formula  symmetry  system  method  remark  result
As5P3  P3m1  +2% uniaxial strain along [11-20]  vdW-DF-cx  -  DOS within ~0.2 eV of EF 0.165 states/eV per atom; strain energy per atom 2.919 meV per atom; uniaxial stress (tension positive) 2.049 GPa
La2Pd2SnAs  P-6m2  at 2 GPa  OFR2  -  DOS within ~0.2 eV of EF 0.485 states/eV per atom
NiCuAl  Cmcm  -1.2% biaxial strain parallel to (010)  DFT-HSE06  -  DOS within ~0.2 eV of EF 0.214 states/eV per atom; strain energy per atom 3.147 meV per atom; average in-plane stress (tensile positive) -3.692 GPa
TaV2Mo5  I4/mmm  -  DFT-HSE06  -  DOS within ~0.2 eV of EF 0.459 states/eV per atom; Hill shear modulus 91.77 GPa; VRH-averaged elastic modulus E 246.3 GPa; stiffness matrix element C11 376.4 GPa; stiffness matrix element C12 242.2 GPa; stiffness matrix element C13 157.5 GPa
Hf3ZrSn2C2  P3m1  -  SCAN  -  DOS within ~0.2 eV of EF 0.362 states/eV per atom
body-centered tetragonal indium  -  under uniaxial strain of +1% in the [001] direction  HISS  -  DOS within ~0.2 eV of EF 0.356 states/eV per atom; average vF 18.31 10⁵ m/s
ScNi4Sb  F-43m  -  AM05  doubtful: the average over energy may be far from the value at the Fermi level itself, and can even change the other way  DOS within ~0.2 eV of EF 1.005 states/eV per atom
WC-type hafnium monosulfide  -  +2.4% biaxial strain parallel to (11-20)  mBEEF  -  DOS within ~0.2 eV of EF 0.055 states/eV per atom; strain energy per atom 17.19 meV per atom; average in-plane stress (tensile positive) 6.973 GPa